Simulation summary

In2SiTe (space group I-42d), holes; HSE06 + SOC; thermopower S with 1e+18 carriers/cm³ at room temperature: 384 μV/K; thermopower S with 1e+19 carriers/cm³ at room temperature: 219 μV/K; thermopower S with 1e+20 carriers/cm³ at room temperature: 101 μV/K; thermopower S with 1e+21 carriers/cm³ at room temperature: 34 μV/K
Cs2Te5 (cesium telluride) (space group Cmcm), holes; r²SCAN + SOC (remark: The undoped crystal's own electrons and holes change the coefficient by 10 μV/K or more up to 10¹⁸ per cm³ at 600 K and up to 10¹⁹ at 900 K, and the second set's often at heavier doping and lower temperature too. Those values, of which some even have their sign reversed, hang on the gap, and on giving electrons and holes the same relaxation time. r2SCAN usually makes a gap too narrow. HSE06 gives these bands a gap of 0.83 eV); thermopower S with 1e+18 carriers/cm³ at room temperature: 413 μV/K; thermopower S with 1e+19 carriers/cm³ at room temperature: 220 μV/K; thermopower S with 1e+20 carriers/cm³ at room temperature: 75 μV/K; thermopower S with 1e+21 carriers/cm³ at room temperature: 53 μV/K
Na3MoO3N (space group Pmn21), holes; r²SCAN + SOC (remark: The holes are so heavy that they may hop rather than move in bands, which the calculation assumes); thermopower S with 1e+18 carriers/cm³ at room temperature: 824 μV/K; thermopower S with 1e+19 carriers/cm³ at room temperature: 625 μV/K; thermopower S with 1e+20 carriers/cm³ at room temperature: 428 μV/K; thermopower S with 1e+21 carriers/cm³ at room temperature: 236 μV/K
Ag3CrO4Cl (space group P4/nmm), holes; r²SCAN + SOC (remark: The undoped crystal's own electrons and holes change the coefficient by 10 μV/K or more up to 10¹⁸ per cm³ at 900 K, and the second set's often at heavier doping and lower temperature too. Those values hang on the gap, and on giving electrons and holes the same relaxation time. r2SCAN usually makes a gap too narrow. HSE06 gives these bands a gap of 2.25 eV); thermopower S with 1e+18 carriers/cm³ at room temperature: 687 μV/K; thermopower S with 1e+19 carriers/cm³ at room temperature: 489 μV/K; thermopower S with 1e+20 carriers/cm³ at room temperature: 292 μV/K; thermopower S with 1e+21 carriers/cm³ at room temperature: 97 μV/K
SrCaGe (strontium calcium germanide) (space group Pnma), holes; r²SCAN + SOC (remark: The undoped crystal's own electrons and holes change the coefficient by 10 μV/K or more up to 10¹⁸ per cm³ at 600 K and up to 10¹⁹ at 900 K, and the second set's often at heavier doping and lower temperature too. Those values, of which some even have their sign reversed, hang on the gap, and on giving electrons and holes the same relaxation time. r2SCAN usually makes a gap too narrow. HSE06 gives these bands a gap of 0.86 eV); thermopower S with 1e+18 carriers/cm³ at room temperature: 566 μV/K; thermopower S with 1e+19 carriers/cm³ at room temperature: 369 μV/K; thermopower S with 1e+20 carriers/cm³ at room temperature: 184 μV/K; thermopower S with 1e+21 carriers/cm³ at room temperature: 49 μV/K
Ca4OCl6 (space group P63mc), n-type carriers; r²SCAN + SOC; thermopower S with 1e+18 carriers/cm³ at room temperature: -698 μV/K; thermopower S with 1e+19 carriers/cm³ at room temperature: -499 μV/K; thermopower S with 1e+20 carriers/cm³ at room temperature: -302 μV/K; thermopower S with 1e+21 carriers/cm³ at room temperature: -116 μV/K
CuSc5S8 (space group F-43m), holes; HSE06 + SOC; thermopower S with 1e+18 carriers/cm³ at room temperature: 672 μV/K; thermopower S with 1e+19 carriers/cm³ at room temperature: 473 μV/K; thermopower S with 1e+20 carriers/cm³ at room temperature: 277 μV/K; thermopower S with 1e+21 carriers/cm³ at room temperature: 99 μV/K
K2LiVO4 (potassium lithium vanadium oxide) (space group C2/m), n-type carriers; r²SCAN + SOC (remark: The electrons are so heavy that they may hop rather than move in bands, which the calculation assumes); thermopower S with 1e+18 carriers/cm³ at room temperature: -767 μV/K; thermopower S with 1e+19 carriers/cm³ at room temperature: -568 μV/K; thermopower S with 1e+20 carriers/cm³ at room temperature: -370 μV/K; thermopower S with 1e+21 carriers/cm³ at room temperature: -175 μV/K
KMg(NH)(NH2) (space group Pnma), holes; r²SCAN + SOC; thermopower S with 1e+18 carriers/cm³ at room temperature: 693 μV/K; thermopower S with 1e+19 carriers/cm³ at room temperature: 495 μV/K; thermopower S with 1e+20 carriers/cm³ at room temperature: 296 μV/K; thermopower S with 1e+21 carriers/cm³ at room temperature: 87 μV/K
C6H8O4Zn (space group P-1), electrons; HSE06 + SOC; thermopower S with 1e+18 carriers/cm³ at room temperature: -670 μV/K; thermopower S with 1e+19 carriers/cm³ at room temperature: -472 μV/K; thermopower S with 1e+20 carriers/cm³ at room temperature: -280 μV/K; thermopower S with 1e+21 carriers/cm³ at room temperature: -116 μV/K
Zn2GeSiN4 (space group I-42m), n-type carriers; HSE06 + SOC; thermopower S with 1e+18 carriers/cm³ at room temperature: -332 μV/K; thermopower S with 1e+19 carriers/cm³ at room temperature: -150 μV/K; thermopower S with 1e+20 carriers/cm³ at room temperature: -41 μV/K
CaZn(AsO4)F (space group C2/c), n-type carriers; HSE06 + SOC; thermopower S with 1e+18 carriers/cm³ at room temperature: -382 μV/K; thermopower S with 1e+19 carriers/cm³ at room temperature: -193 μV/K; thermopower S with 1e+20 carriers/cm³ at room temperature: -58 μV/K
LaMgSn2 intermetallic (space group I-42m), holes; HSE06 + SOC; thermopower S with 1e+18 carriers/cm³ at room temperature: -1 μV/K; thermopower S with 1e+19 carriers/cm³ at room temperature: -1 μV/K; thermopower S with 1e+20 carriers/cm³ at room temperature: 1 μV/K; thermopower S with 1e+21 carriers/cm³ at room temperature: 14 μV/K
Al6C3N2 (space group R-3m), n-type carriers; r²SCAN + SOC (remark: The undoped crystal's own electrons and holes change the coefficient by 10 μV/K or more up to 10²⁰ per cm³ at 300 K, up to 10²⁰ at 600 K and up to 10²⁰ at 900 K, and the second set's often at heavier doping and lower temperature too. Those values hang on the gap, and on giving electrons and holes the same relaxation time. r2SCAN can close a real gap. HSE06 gives these bands a gap of 0.40 eV); thermopower S with 1e+18 carriers/cm³ at room temperature: -92 μV/K; thermopower S with 1e+19 carriers/cm³ at room temperature: -94 μV/K; thermopower S with 1e+20 carriers/cm³ at room temperature: -103 μV/K; thermopower S with 1e+21 carriers/cm³ at room temperature: -21 μV/K
PbS (lead sulfide) (space group Cmcm), holes; HSE06 + SOC; thermopower S with 1e+18 carriers/cm³ at room temperature: 421 μV/K; thermopower S with 1e+19 carriers/cm³ at room temperature: 236 μV/K; thermopower S with 1e+20 carriers/cm³ at room temperature: 110 μV/K; thermopower S with 1e+21 carriers/cm³ at room temperature: 33 μV/K
BaAl2Si3O4N4 (space group Cmc21), holes; HSE06 + SOC; thermopower S with 1e+18 carriers/cm³ at room temperature: 676 μV/K; thermopower S with 1e+19 carriers/cm³ at room temperature: 478 μV/K; thermopower S with 1e+20 carriers/cm³ at room temperature: 280 μV/K; thermopower S with 1e+21 carriers/cm³ at room temperature: 94 μV/K
KMgP3O9 (space group P-6c2), electrons; r²SCAN + SOC; thermopower S with 1e+18 carriers/cm³ at room temperature: -412 μV/K; thermopower S with 1e+19 carriers/cm³ at room temperature: -219 μV/K; thermopower S with 1e+20 carriers/cm³ at room temperature: -70 μV/K
Li(NH3)B3H8 (space group Cc), n-type carriers; HSE06 + SOC; thermopower S with 1e+18 carriers/cm³ at room temperature: -571 μV/K; thermopower S with 1e+19 carriers/cm³ at room temperature: -375 μV/K; thermopower S with 1e+20 carriers/cm³ at room temperature: -193 μV/K; thermopower S with 1e+21 carriers/cm³ at room temperature: -73 μV/K
La2Ag2Ti3O10 (lanthanum silver titanium oxide) (space group I4/mmm), n-type carriers; HSE06 + SOC; thermopower S with 1e+18 carriers/cm³ at room temperature: -466 μV/K; thermopower S with 1e+19 carriers/cm³ at room temperature: -267 μV/K; thermopower S with 1e+20 carriers/cm³ at room temperature: -80 μV/K
Ga2P3O9F3 (space group P63/m), holes; r²SCAN + SOC (remark: The holes are so heavy that they may hop rather than move in bands, which the calculation assumes); thermopower S with 1e+18 carriers/cm³ at room temperature: 806 μV/K; thermopower S with 1e+19 carriers/cm³ at room temperature: 608 μV/K; thermopower S with 1e+20 carriers/cm³ at room temperature: 410 μV/K; thermopower S with 1e+21 carriers/cm³ at room temperature: 212 μV/K
weberite-type Ag2Te2O7, n-type carriers; HSE06 + SOC; thermopower S with 1e+18 carriers/cm³ at room temperature: -408 μV/K; thermopower S with 1e+19 carriers/cm³ at room temperature: -215 μV/K; thermopower S with 1e+20 carriers/cm³ at room temperature: -69 μV/K
MgAl2Te3Se (space group P1), holes; r²SCAN + SOC; thermopower S with 1e+18 carriers/cm³ at room temperature: 528 μV/K; thermopower S with 1e+19 carriers/cm³ at room temperature: 334 μV/K; thermopower S with 1e+20 carriers/cm³ at room temperature: 175 μV/K; thermopower S with 1e+21 carriers/cm³ at room temperature: 84 μV/K
Li6WN4 (lithium tungsten nitride) (space group P42/nmc), holes; HSE06 + SOC; thermopower S with 1e+18 carriers/cm³ at room temperature: 592 μV/K; thermopower S with 1e+19 carriers/cm³ at room temperature: 395 μV/K; thermopower S with 1e+20 carriers/cm³ at room temperature: 208 μV/K; thermopower S with 1e+21 carriers/cm³ at room temperature: 89 μV/K
PdSnSe4 (space group C2/m), electrons; HSE06 + SOC; thermopower S with 1e+18 carriers/cm³ at room temperature: -557 μV/K; thermopower S with 1e+19 carriers/cm³ at room temperature: -362 μV/K; thermopower S with 1e+20 carriers/cm³ at room temperature: -178 μV/K; thermopower S with 1e+21 carriers/cm³ at room temperature: -75 μV/K
YGeF7 (space group P21), holes; r²SCAN + SOC (remark: The holes are so heavy that they may hop rather than move in bands, which the calculation assumes); thermopower S with 1e+18 carriers/cm³ at room temperature: 781 μV/K; thermopower S with 1e+19 carriers/cm³ at room temperature: 583 μV/K; thermopower S with 1e+20 carriers/cm³ at room temperature: 384 μV/K; thermopower S with 1e+21 carriers/cm³ at room temperature: 182 μV/K
GeOF2 (space group Pnna), holes; HSE06 + SOC (remark: The holes are so heavy that they may hop rather than move in bands, which the calculation assumes); thermopower S with 1e+18 carriers/cm³ at room temperature: 834 μV/K; thermopower S with 1e+19 carriers/cm³ at room temperature: 636 μV/K; thermopower S with 1e+20 carriers/cm³ at room temperature: 437 μV/K; thermopower S with 1e+21 carriers/cm³ at room temperature: 240 μV/K
AgPN2 (space group I-42d), holes; HSE06 + SOC; thermopower S with 1e+18 carriers/cm³ at room temperature: 604 μV/K; thermopower S with 1e+19 carriers/cm³ at room temperature: 407 μV/K; thermopower S with 1e+20 carriers/cm³ at room temperature: 222 μV/K; thermopower S with 1e+21 carriers/cm³ at room temperature: 113 μV/K
RbAlF4 (space group P4/mbm), holes; r²SCAN + SOC (remark: The holes are so heavy that they may hop rather than move in bands, which the calculation assumes); thermopower S with 1e+18 carriers/cm³ at room temperature: 796 μV/K; thermopower S with 1e+19 carriers/cm³ at room temperature: 598 μV/K; thermopower S with 1e+20 carriers/cm³ at room temperature: 401 μV/K; thermopower S with 1e+21 carriers/cm³ at room temperature: 212 μV/K
2H-GaSb, holes; HSE06 + SOC; thermopower S with 1e+18 carriers/cm³ at room temperature: 288 μV/K; thermopower S with 1e+19 carriers/cm³ at room temperature: 135 μV/K; thermopower S with 1e+20 carriers/cm³ at room temperature: 66 μV/K
Ir4Si5 (iridium silicide) (space group P21/m), n-type carriers; HSE06 + SOC; thermopower S with 1e+18 carriers/cm³ at room temperature: -2 μV/K; thermopower S with 1e+19 carriers/cm³ at room temperature: -2 μV/K; thermopower S with 1e+20 carriers/cm³ at room temperature: -2 μV/K; thermopower S with 1e+21 carriers/cm³ at room temperature: 0 μV/K
HgCd4S5 (space group R3m), electrons; r²SCAN + SOC; thermopower S with 1e+18 carriers/cm³ at room temperature: -233 μV/K; thermopower S with 1e+19 carriers/cm³ at room temperature: -83 μV/K; thermopower S with 1e+20 carriers/cm³ at room temperature: -23 μV/K
PbTaF7 (lead tantalum fluoride) (space group P21/m), holes; r²SCAN + SOC; thermopower S with 1e+18 carriers/cm³ at room temperature: 663 μV/K; thermopower S with 1e+19 carriers/cm³ at room temperature: 464 μV/K; thermopower S with 1e+20 carriers/cm³ at room temperature: 268 μV/K; thermopower S with 1e+21 carriers/cm³ at room temperature: 89 μV/K